Q: What does r2SCAN+rVV10 give for WMoTeSe3 (space group P1) (+2% uniaxial strain along [001])?
A: The longest Se bond length in the first coordination shell is 2.558 Å and the average lateral strain is -0.396 %.

Q: What does rev-vdW-DF2 give for Sn3S2Se (space group C2/m, monoclinic) (uniaxial [001] strain of +1%)?
A: The longest Se bond length in the first coordination shell is 3.029 Å and the average lateral strain is -0.304 %.

Task: estimate the PBE+D3(BJ) result for ordered W0.5Mo0.5Se2 (space group C2/m, monoclinic) (uniaxial [010] strain of -4.5%).
Answer: longest Se bond length in the first coordination shell 2.544 Å and average lateral strain 0.749 %

Task: estimate the r2SCAN result for Sn2Sb2Se5 (space group Cm, monoclinic) (uniaxial [100] strain of -1%).
Answer: longest Se bond length in the first coordination shell 3.250 Å and average lateral strain 0.216 %

Task: estimate the PBE+D3(BJ) result for ordered SnS0.5Se1.5 (space group C2/m, monoclinic) ((100) plane strained biaxially by +1%).
Answer: longest Se bond length in the first coordination shell 2.745 Å and strain component in the direction normal to (100) -1.159 %

Task: estimate the PBEsol result for PbCd3S2Se2 (space group Cm, monoclinic) ((100) plane strained biaxially by -2%).
Answer: longest Se bond length in the first coordination shell 2.933 Å

Q: What does PBE give for ordered Cd0.25Zn0.75S0.75Se0.25 (space group Cm, monoclinic) ((001) plane strained biaxially by +0.8%)?
A: The longest Se bond length in the first coordination shell is 2.511 Å and the strain component in the direction normal to (001) is -0.790 %.

Q: What does PBE+D3(BJ) give for AuAlSe2 (space group Pmn21) (-2.4% uniaxial strain along [100])?
A: The longest Se bond length in the first coordination shell is 2.614 Å and the average lateral strain is 1.194 %.

Q: What does PBEsol give for ordered CdS0.25Se0.5Te0.25 (space group Pmm2, orthorhombic) (uniaxial [010] strain of -2%)?
A: The longest Se bond length in the first coordination shell is 2.642 Å and the average lateral strain is 0.719 %.

Q: What does PBEsol give for ordered Cd0.5Zn0.5Se (space group Cm, monoclinic) ((001) plane strained biaxially by -0.8%)?
A: The longest Se bond length in the first coordination shell is 2.640 Å and the strain component in the direction normal to (001) is 0.859 %.

Task: estimate the PBE+D3(BJ) result for HfZr2TaSe8 (space group P2/m) (-2.4% uniaxial strain along [001]).
Answer: longest Se bond length in the first coordination shell 2.675 Å and average lateral strain 0.221 %

Q: What does PBEsol give for Pb2SnSSe2 (space group Immm, orthorhombic) (uniaxial [100] strain of -0.75%)?
A: The longest Se bond length in the first coordination shell is 3.062 Å and the average lateral strain is 0.245 %.